Formula, Symmetry, Case, Theory, Result
BeFeSiO₄, R3̄, -, r2SCAN+U, elastic shear modulus 48 GPa; modulus of elasticity in tension 128 GPa
LiAlS₂, P4̄m2, temperature: 300, Boltzmann equation in r2SCAN, "average lattice thermal conductivity at 300 K (r2SCAN) 37.5 W/(m K); lowest directional κ_L at 300 K (r2SCAN, phonon BTE) 17.91 W/(m K); lattice thermal conductivity anisotropy ratio κ_max/κ_min at 300 K (BTE, r2SCAN) 2.64; mean relative phonon linewidth at 300 K (BTE, r2SCAN) 0.65 %; fraction of the phonon thermal conductivity carried by interband tunneling at 300 K (r2SCAN BTE) 0.17 %"
Cd₂Sn₂GeTe₃Se₂, R3m, -, "r2SCAN, on the structure from r2SCANh", ε_∞ (r2SCAN) 16.48
SrThOs2Ir2Si4, P-4m2, -, "r2SCAN, with independent particles", 193 nm k value of the film 2.04; real part of the film's complex refractive index at 193 nm 1.95; thickness giving an optical density (OD) of 3 at a wavelength of 193 nm 52 nm